Simulation summary

According to r2SCAN, the recoil ejection of GaCl from the surface of GaN(0001) with 75% of a monolayer of Cl, counted per top Ga atom (outward-normal kick to the whole GaCl group incl. shared ligands, 3 Ga-N, 1 Ga-Cl and 1 Cl-Ga bonds to the surface, Ga 2.12 Å below the highest atom, 1.05 nm² cell, 0 K) has a mean d_Ga-N to the surface prior to the kick of 1.96 Å, a Ga–Cl bond length to the surface before the recoil of 2.67 Å, a Cl–Ga bond length to the surface before the recoil of 2.31 Å, an intragroup Ga-Cl bond length before the kick of 2.60 Å, a group Bader charge q$_{Bader}$ before recoil of 1.04 e and a pre-kick Bader charge of the kicked Ga of 1.63 e.